DFT results

interface between two B20 CoSi(001) slabs with 7.8 interfacial Cl atoms per nm², written bottom/top, parallel close-packed rows | LDA + Landauer transport (remark: the same calculation in r2SCAN missed its lab check on sharp joins of pure metals; an idealized interface; sensitive to the cell, as the crystal has few channels; its magnetic state is unsure) | specific resistance of one spin channel alone (spin up) 130 fΩ m² | specific resistance of one spin channel alone (spin down) 130 fΩ m²
clean (111) facet of Cu, reaction SiH3(NiPr2) → C6H16NSi* + H* (by C-H scission; SiH3(NiPr2) = (diisopropylamino)silane) at a full inhibitor layer of butanethiol (bound by BuSH → C4H9S* + ½ H2; 6.1 per nm²), less one molecule per cell,, slab cell with a surface area of 1.48 nm² | rev-vdW-DF2//r²SCAN+rVV10 (remark: not checked against measurements) | transition-state energy (relative to the separated reactants) 2.50 eV | activation barrier (from the adsorbed state) 2.97 eV | shift of the transition-state energy by the inhibitor (inhibited less uninhibited surface, each at its best site) 2.16 eV
α-Al2O3(0001), hydroxylated, 15.3 bridging OH groups/nm², reaction O-H* + SiMe3(OEt) → O-SiMe3* + EtOH (first ligand exchange), lateral cell area of 1.37 nm² | RPBE//r²SCAN+rVV10 (remark: not checked against measurements) | adsorption energy before reaction (negative if bound) 0.30 eV | reaction energy (from the separated reactants to the separated products) 2.19 eV | reaction energy (from the separated reactants to the separated products, at the best site found) 0.81 eV | reaction energy (from the separated reactants to the adsorbed products, before desorption) 2.28 eV | desorption energy of the gaseous product -0.10 eV
amorphous SiO2 with 4.1 OH per 100 Å² of surface, reaction [C2H2N3]* + Ru(EtCp)2 → EtCp* + [C2H2N3]Ru(EtCp) (Ru(EtCp)2 = bis(ethylcyclopentadienyl)ruthenium) at a full inhibitor layer of 1,2,4-triazole (bound by triazole + OH* → C2H2N3* + H2O; 3.4 per nm²), A = 1.45 nm², P = 10 Pa | transition-state theory on optB88-vdW//r²SCAN+rVV10 (remark: not checked against measurements; a higher saddle may lie on the way; from a constrained structure, not a true saddle; one patch of a glass that a learned potential made; the by-product is still bonded; the slab has a lower form; with estimated vibrations) | log10 of the net rate per site in s⁻¹, ignoring competing reactions (150 °C) -28.7 | log10 of the net rate per site in s⁻¹, ignoring competing reactions (250 °C) -23.9 | log10 of the net rate per site in s⁻¹, ignoring competing reactions (350 °C) -20.5
AlEt3 adsorbed on bare Cu2O(111), coverage 0.81 per nm², intact | r²SCAN+rVV10 (remark: distant slab atoms move, so it may depend on the cell's size; the surface is metastable, as it has a lower form; at best metastable, as a reacted form is lower in r2SCAN+rVV10) | net Bader charge on the adsorbate 0.36 e | vacuum level shift on adsorption -0.65 eV
Pca2₁ HfO2 with 6.25% Ti on the cation sites, Hf30Ti2O64 SQS (one configuration), (001) film strained biaxially by -1%, collective polarization reversal, o-t-o path | DFT-PBEsol (remark: the same calculation in r2SCAN+rVV10 missed its lab check; real films switch at far lower fields) | intrinsic coercive field from the path's steepest slope (forward) 18.6 MV/cm | intrinsic coercive field from the path's steepest slope (backward) 19.1 MV/cm
amorphous mixed oxide of indium, gallium and zinc in the atomic proportions 4:2:3, O atom (bonded to 1 In, 1 Ga and 2 Zn; 3.42 Å from the defect) at an O vacancy (charge +2; the missing O was bonded to 2 In and 2 Ga; nearest metals Ga at 2.3 Å, In at 2.3 Å, Ga at 2.6 Å, In at 2.6 Å and In at 3.4 Å) | DFT-r2SCAN (remark: not checked against measurements; a learned potential made the glass; without the cell's charged background, about 0.2 eV higher per unit of positive charge; with the core hole its sign may differ) | initial-state O 1s binding-energy shift (relative to its element's mean in the defect-free film) 0.95 eV | initial-state O 1s binding-energy shift (relative to the same atom without the defect) 0.06 eV
gas-phase reaction Cu(hfac)(cod) → Cu(cod) + hfac, cod: 1,5-cyclooctadiene, hfac: hexafluoroacetylacetonate | a collision-limit estimate on r²SCAN-D4//PBE0-D3(BJ) with Lindemann falloff (remark: not checked against measurements) | log10 of an upper bound on the rate constant in s⁻¹ (300 °C, in 100 Pa of N2) -24.8
tantalum at the coincidence-lattice interface of molybdenum (110) with the titanium-terminated (111) face of TiN, substitution at the most compressed Mo site, coverage one solute per 0.98 nm², 14 and 13 surface cells matched, relative rotation 0.8°, TiN strained 0.2% and -2.7% | DFT-r2SCAN (remark: not checked against measurements; an idealized interface, with no sites tried inside the TiN) | segregation energy from a substitutional site in bulk Mo (negative if bound) 0.08 eV
Ge(100)-(2×1), with one SH and one H on each dimer, and every SH on the same side of the row, band of the S-H stretch of SH bonded to Ge (4 modes per cell), 1.3 nm² cell | r²SCAN+rVV10 (remark: not checked against measurements; this method's intensities are noisy on Si and Ge, and weak ones by twofold or more) | infrared intensity (per cell, field normal to the surface) 0.4 km/mol
CHCCHCHC* dissociation into CCHCHC* and CH* on Ru(10-11) | rev-vdW-DF2 (remark: this method missed its lab check) | activation barrier from the adsorbed reactant 0.57 eV
Ca2Os3B5 [C2, no. 5], relaxed using the r2SCAN functional, b the shortest axis and a the longest | r²SCAN + Boltzmann transport with a constant mean free path (remark: this method missed its lab check; the mean Hall coefficient's sign depends on the scattering that is assumed) | ordinary weak-field Hall coefficient at 295 K (negative if electron-like) (averaged over directions) -0.484 ×10⁻¹⁰ m³/C